Computed values

1. Al7BN8 [Cm], scandium replacing boron (ScB), an ordered alloy: r²SCAN (remark: may be far off, from a poor partition) Bader charge of the Sc atom in charge state 0 1.90 e
2. interstitial H in a non-crystalline In-W-Zn mixed oxide (In:W:Zn = 3:1:2 by moles of metal), charge -1, as a hydroxyl whose O is bonded to Zn at 2.05 Å, In at 2.17 Å, In at 2.36 Å, with the next O 1.96 Å from H: r²SCAN (remark: a learned potential made the glass; this method's wavenumbers just missed their lab check) harmonic O–H bond-stretching wavenumber 3507 cm-1, bond length d(O-H) 0.977 angstrom, Bader charge on H 0.59 e
3. monoclinic HfO2 [P21/c], Sr on Hf's site next to Ti on Hf's site, in its lowest form at each charge: r²SCAN (remark: the pair may not be bound; the supercell may bias an open shell's anisotropy; not checked against measurements) lowest of the three principal elastic dipole components, charge -3, Fermi level pinned to the VBM (positive = lattice dilation) 12.4 eV, middle principal elastic dipole moment at charge -3, Fermi level at VBM (sign convention: positive expands the crystal) 14.6 eV, largest elastic dipole eigenvalue at charge -3, Fermi energy at the valence-band maximum (positive if the lattice expands) 31.7 eV
4. the reaction WF6* → WF5* + F* on Si-terminated tetragonal WSi2(112) precovered with 18.5 W per nm², 1.24 nm² cell: r²SCAN+rVV10//rev-vdW-DF2 (remark: the same calculation in rev-vdW-DF2 missed its lab check on clean surfaces' barriers; the layer is metastable; only an estimate, as no saddle converged; it binds differently on the clean surface; the clean surface's value is doubtful) change in transition-state energy from the clean surface, with both energies relative to the gas -4.26 eV
5. a-InGaO (In:Ga = 3:1), In atom (bonded to 5 O; to 6 O without the defect; 3.01 Å from the defect) at interstitial H (charge -1; as H on metal; nearest metals In at 1.7 Å, In at 2.0 Å, In at 3.0 Å, In at 3.3 Å and In at 3.4 Å): r²SCAN (remark: not checked against measurements; a learned potential made the glass; usually not the lowest form at this charge; without the cell's charged background, about 0.2 eV higher per unit of positive charge; with the core hole its sign may differ) initial-state ΔBE(In 1s) vs. the In mean in the defect-free film 0.15 eV, In 1s BE shift (initial state only, same atom, defective minus pristine) 0.12 eV
6. anatase TiO2(001) hydroxylated to 4.7 terminal OH groups/nm², surface Ti atom (bonded to 5 O, and to Cl of the adsorbate; 1.6 Å below the adsorbate-free surface's top heavy atom; one of 3 alike) beside intact adsorbed ZrCl4, coverage 0.78 per nm²: r²SCAN on r²SCAN+rVV10 geometries (remark: the real surface's full reconstruction is left out; less sure, as electrons probably drifted into a level that the hole pulls down) Q_Bader of Ti (final state, incl. core-hole charge) 2.07 e
7. amorphous SnO2, one N2 molecule, at one cell's bottleneck, centred 1.64 Å from the nearest atom of the undisturbed glass, closest contact N to O 2.26 Å: PBE0-D3(BJ) on r²SCAN+rVV10 geometries (remark: not checked against measurements; a learned potential made the glass; for the intact gas, which may also react with the glass; what the saddle joins is unconfirmed; the top is approximate, as no saddle converged) permeation activation energy E_P (maximum along the most favorable pathway through the glass, measured from the free gas) 3.73 eV, diffusion barrier (highest point on the lowest-barrier path through the glass, relative to the lowest-energy site) 2.67 eV
8. HfS2:Br (space group P-3m1) with Br substituting 2.08% of S, [Br_S] = 6.2×10²⁰ cm⁻³, bulk layered crystal, periodic array of neutral dopants, at the undoped r2SCAN+rVV10 lattice, no spin-orbit coupling: r²SCAN on r²SCAN+rVV10 geometries (remark: not checked against measurements) free-electron density normalized to the dopant density (n/N_dop) 1
9. oxygen interstitial near the heterointerface of an amorphous HfO2 film on amorphous InGa3Zn2O8, 3.1 Å into the amorphous HfO2 from interface 1, bonded to 1 Hf + 2 O at charge +2, bonded to 4 Hf at charge -2, Fermi level at the VBM of amorphous InGa3Zn2O8, against O2 molecules: HSE (remark: one site in one model; includes a wider rearrangement of the stack; not converged with the cell's size; its depth differs with its charge; not checked against measurements) formation energy of the defect with charge q = -1 3.10 eV
10. O monovacancy close to the am-SiO2/beta-Ga2O3(-201) heterointerface, 5.1 Å into the amorphous SiO2 from interface 1, total charge 0, reaction: Si-Si + H2 → Si-H + H-Si: HISS (remark: one path at one site in one model; not checked against measurements) transition-state energy relative to the isolated neutral site and gas-phase H2 2.46 eV, final-state energy relative to the isolated neutral site and gas-phase H2 -0.42 eV
11. β-Si3N4(0001) (θ_F = 6.0 nm⁻², θ_NH = 6.0 nm⁻²), ligand transfer F* + AlCl2(CH3) → Cl* + AlFCl(CH3), which hands Cl to a top Si atom (originally bonded to 3 N and 1 F), 1.50 nm² cell: ωB97M-V//r²SCAN+rVV10 with a CCSD(T) cluster correction (remark: r2SCAN+rVV10 missed its lab check on barriers; a higher saddle may lie on the way; a lower path may exist) forward activation barrier starting from the adsorbed reactant 1.64 eV, transition-state energy vs. reactants at infinite separation 0.70 eV, reverse reaction barrier with the products still adsorbed 1.31 eV
12. a-GaZnO (Ga:Zn = 5:1), O atom (neighbours Ga at 1.88 Å (which has 5 O), Ga at 1.90 Å (4 O), Ga at 1.98 Å (6 O), Zn at 2.48 Å (4 O); 2.59 Å from the defect) at interstitial H (charge -1; as H on metal; nearest metals Zn at 1.7 Å, Ga at 1.7 Å, Zn at 2.5 Å, Ga at 2.9 Å and Ga at 3.1 Å): r²SCAN ΔSCF (remark: not checked against measurements; a learned potential made the glass; usually not the lowest form at this charge; without the cell's charged background, about 0.2 eV higher per unit of positive charge) oxygen 1s core-level binding energy minus its mean value in the film without defects -1.08 eV
13. monoclinic ZrO2 [P21/c], Cr on Zr's site, charge -1, spin 3/2, about C1 symmetry, nucleus: O with 1 Cr at 1.93 Å and 2 Zr at 2.02 to 2.14 Å, 1.93 Å from the atom with the most spin: HSE p contribution to the site's PAW-sphere spin magnetisation -0.001 electrons
14. α-quartz GeO2, silicon replacing germanium paired with yttrium replacing germanium (SiGe–YGe), charge 0, spin 1/2, about C1 symmetry: PBEsol on HSE06 geometries (remark: a lower, rearranged state exists) total germanium spin population -0.01 electrons, total oxygen spin population 1.02 electrons, total silicon spin population 0.00 electrons, total yttrium spin population -0.01 electrons
15. reaction W((CH3)3CN)2(N(CH3)2)2(g) + 2 Zn(C2H5)2(g) → W(s) + 2 Zn(g) + 2 CH3C(CH2)CH3(g) + 4 C2H4(g) + 4 HCN(g) + 7 H2(g): rev-vdW-DF2 (remark: this method missed its lab check, putting depositions too far uphill) electronic energy change of the reaction, ΔE 13.46 eV, reaction Gibbs energy at 200 °C with all gaseous species at partial pressures of 1 bar 0.97 eV, reaction Gibbs energy at 300 °C with all gaseous species at partial pressures of 1 bar -1.21 eV, reaction Gibbs energy at 400 °C with all gaseous species at partial pressures of 1 bar -3.39 eV
16. an As dangling bond (backed by one As, one Ga and one In) near the interface of Al2O3 on As-terminated In0.5Ga0.5As(001), 1.4 Å into the In0.5Ga0.5As from interface 2, the lower As-terminated (001) face of In0.5Ga0.5As against Al2O3, total charge 0, reaction: As-H + H2O → As-OH + H2: r²SCAN+rVV10 + transition-state theory with a kT/h prefactor (remark: one path at one site in one model; an end point may not be fully relaxed; may include a change elsewhere in the stack; more than one step, with one saddle converged; not checked against measurements) log10(k_reverse [s⁻¹]) at 125 °C, incl. ZPE 7.2, log10(k_reverse [s⁻¹]) at 400 °C, incl. ZPE 9.7